r2SCAN run on orthorhombic In4La2PtRh in Amm2, orthorhombic finished: colour CIELAB (L*) = 78, colour CIELAB (a*) = 1, colour CIELAB (b*) = 0.00, colour CIELAB (C*) = 1
r2SCAN+rVV10 run on orthorhombic Ca2NiSr in Cmcm, orthorhombic finished: colour CIELAB (L*) = 84, colour CIELAB (a*) = -1, colour CIELAB (b*) = 3, colour CIELAB (C*) = 3